When OH-covered Si-terminated TaSi2(10-12) (1.53 nm² of surface per periodic cell) is calculated with rev-vdW-DF2 (remark: not checked against measurements; the surface itself rearranges), the E_f per adsorbate at 3.9 nm⁻² (average, referenced to H2O(g) and H2(g)) is -1.11 eV, the E_f per adsorbate at 5.9 nm⁻² (average, referenced to H2O(g) and H2(g)) is -1.11 eV, the E_f per adsorbate at 7.9 nm⁻² (average, referenced to H2O(g) and H2(g)) is -1.08 eV, the E_f per adsorbate at 9.8 nm⁻² (average, referenced to H2O(g) and H2(g)) is -1.04 eV and the E_f per adsorbate at 11.8 nm⁻² (average, referenced to H2O(g) and H2(g)) is -1.03 eV.
We ran PBEsol ΔSCF on HSE06 geometries on a Si atom (bonded to 4 O at 1.60 to 1.63 Å; 7.9 Å into the amorphous SiO2 from the interface) in a stack of SiO2/Si(001) (model 4) (remark: atoms' shifts narrowly missed their lab check; one small model of the interface; the frozen core made Si's shifts 12% too large in test molecules; includes this model's interface dipole) and found that its Si 2p core-electron binding energy shift (ΔCEBE), with the average inside the silicon set to zero is 3.85 eV, its Si 2p binding-energy shift in the initial-state approximation, referenced to the mean line inside the silicon is 1.38 eV and its final-state screening component of the Si 2p XPS shift from the mean line in the bulk-like region of the Si is 2.47 eV.
When Ge on Zr's site in monoclinic ZrO2 (P21/c) (net spin 1 μB at charge +1 and 0 μB at charge 0) is calculated with HSE (remark: such energies were too low in their lab check), the vertical emission energy for radiative electron capture at charge state +1 is 3.44 eV.
When the Si-for-Ru substitution in a metal-insulator-metal structure (Ru(0001) electrodes, amorphous SiO2, 1.1 excess O per nm²) (interface 1, first electrode layer from the oxide, 1 oxygen and 9 ruthenium neighbours, N = 10.5×10¹³ cm⁻²) is calculated with LAK (remark: one site in one model; only its sign was checked against measurements), the ΔSBH for electrons (positive = increase in effective work function) is 0.21 eV.
When the aqueous cleavage of the Hf-O bond of Hf(OH)3-OZr(OH)3 (a cluster model of doped or mixed HfO2) by HCl (3 additional explicit water molecules, 1 M preassociated etchant, incoming ligand binds to the metal first) is calculated with ωB97M-V/SMD//B3LYP-D4 (remark: this method missed its lab check; includes the metal's uptake of water; the metal may hold too few waters; forms with a further bridge, which can be much lower, were left out), the Gibbs free energy of association of the separated reactants into the reactant complex at 25 °C is -112.2 kJ/mol, the ΔG_TS1 relative to the sum of the isolated reactants (Hf–Cl bond making, T = 25 °C) is -90.5 kJ/mol, the relative Gibbs energy ΔG of the intermediate (bond uncleaved, incoming non-water group bound to the metal, 25 °C, separated reactants as zero) is -138.2 kJ/mol, the G(TS2) − G(separated reactants) for the Hf–O bond-breaking step at 25 °C is -56.2 kJ/mol and the free energy of the product complex with respect to the isolated reactants at 25 °C is -101.8 kJ/mol.
When polar Pca2₁ HfO2 with cation-site fractions of 12.5% La and 6.25% Mo (no applied stress, Hf26La4Mo2O64 quasirandom supercell (one configuration), homogeneous reversal via polar-spacer layer interchange) is calculated with HSE06 on r2SCAN+rVV10 geometries (remark: not checked against measurements), the switching barrier E_b is 16.2 meV per formula unit.
When the 8-formula-unit BaTiO3 perovskite supercell with 5 Ca substituted for Ba (a single unstressed quasirandom supercell of Pmm2 symmetry, pseudocubic cell edges a ≤ b ≤ c) is calculated with r2SCAN+rVV10 (remark: not checked against measurements; the perovskite cell's tilts and polarity may come from its cation order; the cell is polar, so this may be a frozen ferroelectric's response; includes local shifts around the defects), the ionic contribution to the polarization based on formal charges is 34.1 μC/cm2.
When decomposition of adsorbed CH2C(O)CHC(C)O to adsorbed CH2C(O)CHCO and adsorbed atomic carbon on the Ru(0001) surface is calculated with r2SCAN+rVV10//rev-vdW-DF2 (remark: not checked against measurements), the Δ_rE for separately adsorbed species is -0.51 eV.
When a Hf atom (bonded to 6 O at 2.04 to 2.16 Å; 2.9 Å into the amorphous HfO2 from the electrode's outer plane) in a stack of Pt(111)/amorphous HfO2/Pt(111) stack is calculated with PBEsol ΔSCF on r2SCAN geometries (remark: atoms' shifts narrowly missed their lab check; one small model of the interface; the stack has a lower, rebuilt form; the shift's zero is unsure by a few tenths of an eV; the frozen core made Hf's shifts 21% too large in test molecules), the core-level shift (CLS) of Hf 4f from its mean binding energy in amorphous HfO2 between 3 and 5.5 Å from the metal is -0.61 eV, the initial-state shift of the hafnium 4f binding energy from its average in the amorphous HfO2 at distances of 3 to 5.5 Å from the metal is -0.40 eV and the ΔBE(Hf 4f) from final-state screening (vs. a-HfO2 average at 3–5.5 Å from the metal) is -0.21 eV.
When CaTiO3 (perovskite) (P-1 phase, (110) film, biaxial strain of 0%, a ≤ b in pseudocubic notation) is calculated with PBEsol on r2SCAN+rVV10 geometries (remark: this method missed its lab check), the optical dielectric constant ε_opt (E ∥ a) is 6.29, the ε_∞ along b is 6.28 and the high-frequency relative permittivity parallel to the c axis is 6.29.
We ran PBE0-D3(BJ) on the gas-phase reaction Mo(OMe)6 + H2O → Mo(OH)(OMe)5 + MeOH (remark: not checked against measurements) and found that its enthalpy of reaction at 298 K is 17.2 kJ/mol and its reaction entropy at a temperature of 298 K and a pressure of 1 bar is 17 J/(mol K).
When a C atom (in C7H5O2Ru; bonded to H, 2 C and Ru; one of 5 alike) of the adsorbed product of the step O-H* + RuCpEt(CO)2 → O-Ru(C5H5)(CO)2* + C2H6 on OH-terminated α-cristobalite SiO2(101) bearing 4.9 single Si–OH groups per square nanometer (surface concentration Γ = 0.61 nm⁻²) is calculated with r2SCAN ΔSCF on r2SCAN+rVV10 geometries (remark: not checked against measurements; the product may have lower forms), the core-level C 1s binding-energy shift (relative to C bonded to H, 2 C and Ru in gaseous RuCpEt(CO)2) is 0.69 eV, the initial-state part of the C 1s shift (relative to C bonded to H, 2 C and Ru in gaseous RuCpEt(CO)2) is 1.25 eV and the final-state (screening) part of the C 1s shift (relative to C bonded to H, 2 C and Ru in gaseous RuCpEt(CO)2) is -0.56 eV.
When a (320)-oriented surface of nickel monoaluminide (NiAl) (Pm-3m) (off-axis (110), non-reconstructed, step termination of second-lowest PBEsol energy at midpoint μ, min. coordination 8 at Ni, Al deficiency of 0.5 atoms/period after accounting for bulk and terraces) is calculated with r2SCAN+rVV10 on rescaled PBEsol geometries (remark: not checked against measurements), the surface energy (chemical potentials midway between the pure elements' limits) is 2.51 J/m^2.
We ran r2SCAN+rVV10 on the reaction (O)2Hf(NMe2)2* + H2O → (O)2Hf(NMe2)(OH)* + HNMe2 (co-reactant's ligand exchange; following O-H* + Hf(NMe2)4 → O-Hf(NMe2)3* + HNMe2 and then O-H* + O-Hf(NMe2)3* → (O)2Hf(NMe2)2* + HNMe2; the grafted Hf is bonded to four O of the surface) on hydroxylated m-HfO2(-111) (2.3 terminal OH nm⁻², 2.3 bridging OH nm⁻²) (cell cross-section 1.31 nm² parallel to the surface) (remark: not checked against measurements) and found that its adsorption energy prior to reaction, negative for binding is -1.55 eV, its energy change on going from the separated reactants to the separated products is -0.48 eV, its reaction energy from separated reactants to adsorbed products, before desorption is -1.73 eV and its energy needed to release the adsorbed product into the gas phase is 1.25 eV.
We ran LAK on r2SCAN geometries on an In atom (bonded to 6 O; 3.87 Å from the defect) at an O vacancy holding one H (charge +1; as H on metal; the missing O was bonded to 1 Ga and 3 Zn; nearest metals Zn at 1.8 Å, Zn at 1.9 Å, Zn at 2.6 Å, Ga at 3.0 Å and In at 3.4 Å) in amorphous InGaZnO4 (remark: such values missed their lab check, which had only other elements; a learned potential made the glass; the sign means little, as η is near 1) and found that its C_Q (e²qQ/h) of ¹¹⁵In is 164 MHz.
When Ti impurity at the Sigma 11 (332) symmetric tilt boundary about [1-10] in fcc Cu (most favorable segregation site, 1 solute per 1.20 nm²) is calculated with r²SCAN, the solute-to-nearest-Cu distance for the Ti solute is 2.54 Å, the net atomic charge of the Ti solute (Bader) is 1.41 e, the Hirshfeld-projected local moment on the Ti impurity atom is 0.00 Bohr magnetons and the volume of the Voronoi polyhedron around the Ti solute is 13.6 Å3.